formula, space group, system, theory, surface energy [J/m2]
Zr₂Ge, I4/mcm, (112) facet, r2SCAN, 2.0
Er₃ScS₆, P2₁/m, (10-3) facet, r²SCAN+rVV10, 0.9
Zr5Au3, P4/mmm, (104) surface, r2SCAN, 1.5
Nb₃Mo₁₃, R-3m, (21-31) facet, r2SCAN, 3.3
Sr2(CN2)F2, P-3m1, (01-12) surface, r2SCAN, 0.6
La₃ZrPd₁₂, Im-3m, (110) facet, r2SCAN, 1.5
Ba2Zn2Sb2O, P63/mmc, (0001) surface, r2SCAN, 0.5
Ge₂S, Cmcm, (010) facet, r²SCAN+rVV10, 0.1
MnCo₅Ga₄, R-3m, (10-14) facet, r2SCAN, 2.1
ErZnAl, P6₃/mmc, (0001) facet, r2SCAN, 1.4
Sc₂SnP, R-3m, (10-14) facet, r2SCAN, 0.8
HoTi₂Ga₄, I4/mmm, (110) facet, r2SCAN, 1.5
Zr10NiSnSb4, I422, "(111) surface, no spin", r2SCAN, 1.6
Ca2Pd6As3, P-62m, (11-20) surface, r2SCAN, 1.1
Pa₂Os₆B, Fm-3m, (331) facet, r2SCAN, 2.8
Zn₂SnGeP₄, I-4, (121) facet, r2SCAN, 0.9
KNiPO₄, Pna2₁, (310) facet, r²SCAN+U, 0.6
Mn₁₀Ge₃Si₃, P-62m, (10-12) facet, r2SCAN, 1.4
YScB₄, P6/mmm, (20-23) facet, r2SCAN, 2.3
BaZn₂O₃, Cmc2₁, (100) facet, r²SCAN+rVV10, 1.0
orthorhombic W₂C, -, (111) facet, r2SCAN, 2.8
MgZnO₂, Pna2₁, (210) facet, r2SCAN, 1.3
PdSeO₄, C2/c, (111) facet, r²SCAN+rVV10, 1.0
Cr2AlC MAX phase, P63/mmc, "(10-11) surface, no spin", PBEsol, 2.5